{"formula": "GaAlAg2Pd4", "sg": "Pmmm, #47", "case": "(2+2) SL", "xc": "SG4", "average DOS within approximately ±0.4 eV of the Fermi level [states/eV per atom]": 0.300}
{"formula": "AlGaSnBi2", "sg": "P4/nmm", "case": "1 + 1 superlattice", "xc": "DFT-PBEsol", "average DOS within approximately ±0.4 eV of the Fermi level [states/eV per atom]": 0.526}
{"formula": "TiWSi2O8", "sg": "Imm2", "case": "1 + 1 superlattice", "xc": "DFT-PBEsol", "average DOS within approximately ±0.4 eV of the Fermi level [states/eV per atom]": 0.340, "near-EF spin polarization [%]": 18.15, "largest atomic spin magnetic moment [μ_B]": 0.252}
{"formula": "InAgSeS", "sg": "R-3m, #166", "case": "(2+2) SL", "xc": "DFT-PBEsol", "remark": "doubtful: the average over energy may be far from the value at the Fermi level itself, and can even change the other way", "average DOS within approximately ±0.4 eV of the Fermi level [states/eV per atom]": 0.311}
{"formula": "AlZn2La2Ca2", "sg": "R-3m, #166", "case": "(2+2) SL", "xc": "HISS", "average DOS within approximately ±0.4 eV of the Fermi level [states/eV per atom]": 0.835}
{"formula": "PtCoMg4Ba2", "sg": "C2/m, #12", "case": "(2+2) SL", "xc": "hybrid DFT (HSE06)", "average DOS within approximately ±0.4 eV of the Fermi level [states/eV per atom]": 0.472, "near-EF spin polarization [%]": 0.39, "largest atomic spin magnetic moment [μ_B]": 1.929}
{"formula": "Sc3AsS2", "sg": "Immm, #71", "xc": "DFT (r2SCAN)", "average DOS within approximately ±0.4 eV of the Fermi level [states/eV per atom]": 0.450}
{"formula": "Sc3LaAs4", "sg": "Cmmm, #65", "xc": "hybrid DFT (HSE06)", "average DOS within approximately ±0.4 eV of the Fermi level [states/eV per atom]": 0.083}